Simulation summary

PBE predicts that monoclinic NaMnO2 (C2/m) (with the lattice vectors of NaNiO2) has a shear modulus (Hill average) of 75.09 GPa, a Young's modulus (Hill average) of 191.4 GPa, a Poisson's ratio (Hill average) of 0.274, a longitudinal speed of sound in a polycrystal of 7.361 km/s, a transverse speed of sound in a polycrystal of 4.106 km/s and an elastic Debye temperature of 626.6 K.